Formula & Space group & System & Theory & Result \\
\hline
orthorhombic In$_3$AlN$_4$ & Amm2 & O$_\text{i}^{×}$, 32-atom supercell, elemental reference states & SevenNet-l3i5 (machine-learned potential) & ΔE$_f$ -0.61 eV \\
monoclinic Ni$_4$ZnAl(100) surface & C2/m & thickness t = 11.5 Å & DFT-r2SCAN & avg. NN distance r$_{NN}$ 2.422 Å; extent of the slab's atomic coordinates along the surface normal 10.07 Å; shortest interatomic distance 2.369 Å \\